Calculated properties

Task: estimate the M06-2X result for tetragonal Ba3GeSe5 (I4/mcm, tetragonal).
Answer: computed smallest direct gap 4.196 eV

Task: estimate the M06-SX result for orthorhombic SiGe (Fmmm, orthorhombic) (under 1 GPa pressure).
Answer: computed smallest direct gap 0.496 eV

As measured, unstrained InN (zincblende, F-43m) has a band gap of 0.61 eV (direct).
Q: What does HSE06 give for cubic indium nitride ((110) in-plane biaxial strain of -1.5%)?
A: The computed smallest direct gap is 0.555 eV, the strain energy is 6.518 meV atom⁻¹ and the average in-plane stress (σ_xx + σ_yy)/2 (tensile > 0) is -4.301 GPa.

Q: What does AM05 give for hexagonal Cs4Na2AsP (P-6m2, hexagonal)?
A: The computed smallest direct gap is 0.467 eV.

Task: estimate the TM result for trigonal Zr3SSe5 (P3m1, trigonal).
Answer: computed smallest direct gap 1.030 eV

Task: estimate the HSE06 result for hexagonal AgCuAl2O4 (P-6m2, hexagonal) ((0001) in-plane biaxial strain of +1%).
Answer: computed smallest direct gap 3.599 eV

Q: What does HISS give for hexagonal RbKNaP (P63mc, hexagonal)?
A: The computed smallest direct gap is 1.180 eV.

Q: What does B1WC give for InAl3P4 (P3m1)?
A: The computed smallest direct gap is 2.622 eV.